With r2SCAN + T-matrix and Boltzmann transport, we obtain for P on B's site in cubic BAs (F-43m) (neutral, 1e20 defects/cm³) (remark: this method missed its lab check; rough, as its electronic state depends on the k-points) a mean defect scattering rate of 1.5 THz phonons of 11 ns⁻¹, a mean defect scattering rate of 2 THz phonons of 220 ns⁻¹, a mean defect scattering rate of 3 THz phonons of 150 ns⁻¹, a mean defect scattering rate of 4 THz phonons of 77 ns⁻¹, a mean defect scattering rate of 6 THz phonons of 68 ns⁻¹ and a mean defect scattering rate of 8 THz phonons of 65 ns⁻¹.
With PBEsol (partly with r2SCAN force constants) + T-matrix and Boltzmann transport, we obtain for substitutional Na on the C site in beta-SiC (1×10²⁰ cm⁻³ defects in the +3 charge state, Na displaced from the lattice site on relaxation, without phonon–carrier scattering) (remark: the same calculation in r2SCAN missed its lab check on dopants that give free carriers; the defect's scattering is probably a little low; from a small supercell, whose images affect the defect strongly; rough, as a distortion around the defect is nearly unstable) a mean defect scattering rate of 2 THz phonons of 110 ns⁻¹, a mean defect scattering rate of 3 THz phonons of 34 ns⁻¹, a mean defect scattering rate of 4 THz phonons of 64 ns⁻¹, a mean defect scattering rate of 6 THz phonons of 51 ns⁻¹, a mean defect scattering rate of 8 THz phonons of 150 ns⁻¹ and a mean defect scattering rate of 12 THz phonons of 150 ns⁻¹.
Calculations on substitutional Rh on the Mg site in MgO (q = +1, n_def = 1 × 10²⁰ cm⁻³, no scattering by free carriers) with r2SCAN + T-matrix and Boltzmann transport (remark: this method missed its lab check on dopants that give free carriers; the defect's scattering is probably a little low) yield a mean defect scattering rate of 2 THz phonons of 0.99 ns⁻¹, a mean defect scattering rate of 3 THz phonons of 5.4 ns⁻¹, a mean defect scattering rate of 4 THz phonons of 22 ns⁻¹, a mean defect scattering rate of 6 THz phonons of 140 ns⁻¹, a mean defect scattering rate of 8 THz phonons of 64 ns⁻¹ and a mean defect scattering rate of 12 THz phonons of 100 ns⁻¹.
With PBEsol (partly with r2SCAN force constants) + T-matrix and Boltzmann transport, we obtain for Sc on Hf's site in monoclinic HfO2 (P21/c) (charge -1, no free-carrier scattering, 1e20 defects/cm³) (remark: the same calculation in r2SCAN missed its lab check on dopants that give free carriers; the defect's scattering is probably a little low; the host's anharmonic force constants fit less well than usual) a mean defect scattering rate of 1.5 THz phonons of 0.80 ns⁻¹, a mean defect scattering rate of 2 THz phonons of 2.4 ns⁻¹, a mean defect scattering rate of 3 THz phonons of 14 ns⁻¹, a mean defect scattering rate of 4 THz phonons of 43 ns⁻¹, a mean defect scattering rate of 6 THz phonons of 54 ns⁻¹ and a mean defect scattering rate of 8 THz phonons of 51 ns⁻¹.